Calculated properties

[r2SCAN+rVV10//rev-vdW-DF2] an adlayer of Al(CH3) on Al-terminated NiAl(100), 1.0 nm² cell (remark: not checked against measurements): mean energy of formation per adsorbate from Al(s), CH4(g) and H2(g) at 9.0 per nm² = -0.07 eV, mean energy of formation per adsorbate from Al(s), CH4(g) and H2(g) at 10.0 per nm² = 0.14 eV
[optB88-vdW//rev-vdW-DF2] TaCl5(ads) on TaSi2(10-12) (Si-term., 3.9 N(CH3)2/nm² preadsorbed), A = 1.53 nm² (remark: the same calculation in rev-vdW-DF2 missed its lab check on clean surfaces): Ead (negative = bound) = -0.89 eV